[r²SCAN] Zn2Sn2SbP3 [C2]: formation energy per atom = -0.20 eV per atom
[HSE06+D3] Ga4CdSb4Se [R3m]: magnetic moment = 0.00 μB/atom
[r²SCAN+rVV10] inverse spinel Zn2SnO4 [Imma], (001) surface: surface energy σ = 1.60 J/m^2
[GGA-PBEsol] Os2CeSi2 [I4/mmm]: Δω = ω(compressed) − ω0 of the highest Raman-active mode at 1% linear compression = 32.2 cm^-1
[r²SCAN] Cu2SrAs2 [I4/mmm]: formation energy per atom = -0.61 eV per atom
[r²SCAN+rVV10] ordered Ga0.5Al0.5P [P-4m2]: shear modulus = 54 GPa, modulus of elasticity in tension = 135 GPa
[r²SCAN] orthorhombic beryllium silicon nitride [Pna2_1]: ε_inf = 4.27, lowest optical phonon frequency = 304 cm^-1, maximum phonon frequency ω_max at Γ (with NAC) = 1105 cm^-1, 1/ε∞ − 1/ε_0 = 0.1156
[Boltzmann equation in r²SCAN+rVV10] Cu3VTe2S2 [Cmm2]: relative coherence contribution to the lattice thermal conductivity at 300 K (BTE, r2SCAN) = 0.45 %, ratio of largest to smallest principal lattice thermal conductivity at 300 K from the phonon Boltzmann equation at the r²SCAN level = 1.15, lowest principal lattice thermal conductivity at 300 K from the phonon Boltzmann equation with r2SCAN force constants = 7.97 W m⁻¹ K⁻¹, mean relative phonon linewidth at 300 K (dispersion-corrected r2SCAN) = 1.4 %, direction-averaged lattice thermal conductivity κL at 300 K from dispersion-corrected r2SCAN = 8.64 W m⁻¹ K⁻¹